LAK on r2SCAN geometries run on a-InGaZnO₄ obtained at a quenching rate of 3 K ps⁻¹, In atom (bonded to 5 O; to 4 O without the defect; 3.52 Å from the defect) at an O vacancy holding one H (charge -1; as H on metal; the missing O was bonded to 3 Ga; nearest metals Ga at 1.7 Å, Ga at 2.0 Å, Ga at 2.2 Å, Ga at 3.0 Å and Zn at 3.3 Å) (remark: such values missed their lab check, which had only other elements; a learned potential made the glass; metals trap two of the electrons, and in HSE06 such forms are almost never as stable as charge +1) finished: quadrupole coupling C_Q of ¹¹⁵In = -150 MHz
LAK on r2SCAN geometries run on amorphous In-Ga oxide (In:Ga = 2:1), In atom (bonded to 6 O; 3.26 Å from the defect) at an O vacancy holding one H (charge +1; as H on metal; the missing O was bonded to 1 In and 2 Ga; nearest metals Ga at 1.8 Å, Ga at 2.0 Å, In at 2.6 Å, In at 3.3 Å and In at 3.3 Å) (remark: such values missed their lab check, which had only other elements; a learned potential made the glass) finished: quadrupole coupling C_Q of ¹¹⁵In = -166 MHz
r²SCAN run on amorphous In-Ga-Zn oxide (In:Ga:Zn = 2:3:1), In atom (with a share of the trapped electrons; neighbours O at 2.11, 2.21, 2.23, 2.37 and 2.38 Å; nearest metal In at 2.80 Å; 4.42 Å from the defect) at an O vacancy holding one H (charge -1; as H on metal; the missing O was bonded to 3 In and 1 Ga; nearest metals Ga at 2.0 Å, In at 2.3 Å, In at 2.3 Å, In at 2.4 Å and Ga at 2.8 Å) (remark: such values missed their lab check, which had only other elements; a learned potential made the glass; it may ionize in a larger cell; metals trap two of the electrons, and in HSE06 such forms are almost never as stable as charge +1; includes a lasting rearrangement of the glass) finished: quadrupole coupling C_Q of ¹¹⁵In = -328 MHz, field-gradient asymmetry η = 0.28
HSE06 on r2SCAN geometries run on amorphous In-Zn oxide (In:Zn = 5:1), In atom (bonded to 6 O at 2.12 to 2.40 Å), defect-free, quenched sample 7 (remark: such values missed their lab check, which had only other elements; a learned potential made the glass; the sign means little, as η is near 1) finished: quadrupole coupling C_Q of ¹¹⁵In = 232 MHz